Formula	Case	Theory	Remark	Ferroelectric switching barrier [meV per formula unit]	Energy of the switched state relative to the initial state, with the dopant sites unchanged [meV per formula unit]	Half the switched polarization along c [μC/cm²]
polar orthorhombic (Pca21) Hf0.5Zr0.5O2 with Sc on 6.25% of the cation sites and compensating vacancies on 1.56% of the O sites	stress-free, one quasi-random Hf15Zr15Sc2O63 cell, uniform polarization reversal with oxygen crossing the cation planes, through Pbcm	r²SCAN+rVV10	not checked against measurements	149.3	2.6	66.8